{"formula": "O vacancy in the interface region of SiO2 on Si(001), model 3", "case": "5.7 Å into the amorphous SiO2 from interface 1, total charge 0, reaction: Si-Si + NH3 → Si-NH2 + H-Si", "xc": "RPBE", "remark": "one path at one site in one model; an end point may not be fully relaxed; may include a change elsewhere in the stack; not checked against measurements", "FS energy referenced to the separated reactants, neutral site and gas-phase NH3 [eV]": -0.18}